Simulation summary

Crystal; Space group; Method; Transverse sound velocity vt of the polycrystalline aggregate [km/s]; θD^el [K]
WMoO3; #161; HSE06; 4.285; 650.0
SnLiCsBr2Cl4; #5; PBEsol; 1.181; 123.2